DFT results

r2SCAN + Boltzmann transport predicts that SnNi3 in Pmmn, orthorhombic (cell chosen so that a < b) (remark: this method missed its lab check) has a ρ_ph along the a axis at 373 K of 8.90 micro-ohm cm, an electrical resistivity due to phonon scattering at 373 K, current along b of 12.1 micro-ohm cm, a ρ_ph along the c axis at 373 K of 9.72 micro-ohm cm and a ρ_ph,avg at 373 K (average over directions) of 10.1 micro-ohm cm.
PBEsol + Boltzmann transport gives IrO2 in P42/mnm (remark: the same calculation in r2SCAN missed its lab check) a ρ_ph along the a axis at 373 K of 10.1 micro-ohm cm, a ρ_ph along the c axis at 373 K of 16.2 micro-ohm cm and a ρ_ph,avg at 373 K (average over directions) of 11.5 micro-ohm cm.
PBEsol + Boltzmann transport predicts that Ti5Si3 in P63/mcm (remark: the same calculation in r2SCAN missed its lab check) has a ρ_ph along the a axis at 373 K of 78.2 micro-ohm cm, a ρ_ph along the c axis at 373 K of 38.2 micro-ohm cm and a ρ_ph,avg at 373 K (average over directions) of 58.0 micro-ohm cm.
r2SCAN + SOC + Boltzmann transport gives CaCu5-type Cu5La in P6/mmm, hexagonal (remark: the same calculation in r2SCAN missed its lab check; the phonons aren't converged) a ρ_ph along the a axis at 373 K of 43.5 micro-ohm cm, a ρ_ph along the c axis at 373 K of 19.4 micro-ohm cm and a ρ_ph,avg at 373 K (average over directions) of 30.8 micro-ohm cm.
RPBE + Boltzmann transport predicts that CrB-type scandium monosilicide in Cmcm, orthorhombic (remark: the same calculation in r2SCAN missed its lab check) has a ρ_ph along the a axis at 373 K of 66.8 micro-ohm cm, an electrical resistivity due to phonon scattering at 373 K, current along b of 42.3 micro-ohm cm, a ρ_ph along the c axis at 373 K of 12.3 micro-ohm cm and a ρ_ph,avg at 373 K (average over directions) of 25.0 micro-ohm cm.
PBEsol + Boltzmann transport predicts that D011 NiAl3 (remark: the same calculation in r2SCAN missed its lab check) has a ρ_ph along the a axis at 373 K of 17.8 micro-ohm cm, an electrical resistivity due to phonon scattering at 373 K, current along b of 14.1 micro-ohm cm, a ρ_ph along the c axis at 373 K of 18.0 micro-ohm cm and a ρ_ph,avg at 373 K (average over directions) of 16.4 micro-ohm cm.
r2SCAN + Boltzmann transport predicts that CaCu2Ge2 in I4/mmm (remark: this method missed its lab check) has a ρ_ph along the a axis at 373 K of 15.3 micro-ohm cm, a ρ_ph along the c axis at 373 K of 9.24 micro-ohm cm and a ρ_ph,avg at 373 K (average over directions) of 12.6 micro-ohm cm.
PBEsol + Boltzmann transport predicts that Pt2Mo-type Ni2V in Immm, orthorhombic (remark: the same calculation in r2SCAN missed its lab check) has a ρ_ph along the a axis at 373 K of 11.7 micro-ohm cm, an electrical resistivity due to phonon scattering at 373 K, current along b of 16.0 micro-ohm cm, a ρ_ph along the c axis at 373 K of 49.5 micro-ohm cm and a ρ_ph,avg at 373 K (average over directions) of 17.9 micro-ohm cm.